DFT results

[r²SCAN] C5Hf6N (C2/m): density ρ = 12.83 g/cm^3, atomisation energy per atom = 8.02 eV/atom, DOS at the Fermi level = 0.137 per eV per atom